DFT results

1. amorphous SiO2 with 4.1 OH per 100 Å² of surface, dimethylbis(methylcyclopentadienyl)hafnium adsorbed on a full inhibitor layer of acetic acid (bound by AcOH + OH* → C2H3O2* + H2O; 3.4 per nm²), surface cell area 1.45 nm²: HSE06-D3(BJ)//r2SCAN+rVV10 (remark: not checked against measurements; one patch of a glass that a learned potential made; the slab has a lower form) E_ads of the molecule (negative = bound) -0.95 eV
2. clean Ru(0001), tricarbonyl(trimethylenemethane)ruthenium adsorbed on a full inhibitor layer of trimethoxy(propyl)silane (bound by Si(nPr)(OMe)3 → SiC6H15O3* + ½ H2; 1.9 per nm²), surface cell area 1.57 nm²: optB88-vdW//r2SCAN+rVV10 (remark: not checked against measurements) E_ads of the molecule (negative = bound) -0.65 eV
3. amorphous Al2O3 with 7.2 OH per 100 Å² of surface, isopropoxodimethylaluminium adsorbed on a full inhibitor layer of acetic acid (bound by AcOH + OH* → C2H3O2* + H2O; 5.4 per nm²), less one molecule per cell,, surface cell area 1.11 nm²: rev-vdW-DF2//r2SCAN+rVV10 (remark: not checked against measurements; one patch of a glass that a learned potential made; the reference layer relaxed to a lower form; the slab has a lower form) E_ads of the molecule (negative = bound) -1.40 eV
4. clean W(110), HfCl4 adsorbed on a full inhibitor layer of methanethiol (bound by MeSH → CH3S* + ½ H2; 8.1 per nm²), less one molecule per cell,, surface cell area 1.48 nm²: optB88-vdW//r2SCAN+rVV10 (remark: not checked against measurements; the reference layer relaxed to a lower form) E_ads of the molecule (negative = bound) -0.53 eV
5. non-crystalline Si3N4 with 4.3 surface NH2 and 4.3 surface NH per square nanometer, (2,4-dimethylpentadienyl)(ethylcyclopentadienyl)ruthenium adsorbed on a full inhibitor layer of acetic acid (bound by AcOH + NH2* → C2H3O2* + NH3; 4.3 per nm²), less one molecule per cell,, surface cell area 1.16 nm²: r2SCAN+rVV10 (remark: not checked against measurements; one patch of a glass that a learned potential made; the slab has a lower form) E_ads of the molecule (negative = bound) -1.01 eV
6. amorphous TiO2 with 4.1 OH per 100 Å² of surface, bis(ethylcyclopentadienyl)ruthenium adsorbed on a full inhibitor layer of (dimethylamino)trimethylsilane (bound by SiMe3(NMe2) + H* → SiC3H9* + C2H7N; 3.4 per nm²), less one molecule per cell,, surface cell area 1.46 nm²: optB88-vdW//r2SCAN+rVV10 (remark: not checked against measurements; one patch of a glass that a learned potential made) E_ads of the molecule (negative = bound) -1.21 eV
7. clean TiN(100) surface, H2O adsorbed on a full inhibitor layer of 3-hexyne (bound by hexyne → C6H9* + ½ H2; 2.8 per nm²), surface cell area 1.78 nm²: RPBE//r2SCAN+rVV10 (remark: r2SCAN+rVV10 missed its lab check on layers' densities and losses) E_ads of the molecule (negative = bound) -0.11 eV
8. clean Mo(110), MoCl5 adsorbed on a full inhibitor layer of pentanenitrile (bound by BuCN → C5H8N* + ½ H2; 2.6 per nm²), surface cell area 1.54 nm²: optB88-vdW//r2SCAN+rVV10 (remark: not checked against measurements) E_ads of the molecule (negative = bound) -1.90 eV
9. clean Cu(111), bis(cyclopentadienyl)ruthenium adsorbed on a full inhibitor layer of ethanol (bound by EtOH → C2H5O* + ½ H2; 4.7 per nm²), surface cell area 1.48 nm²: rev-vdW-DF2//r2SCAN+rVV10 (remark: not checked against measurements; the inhibitors move aside, over an unknown barrier) E_ads of the molecule (negative = bound) -0.46 eV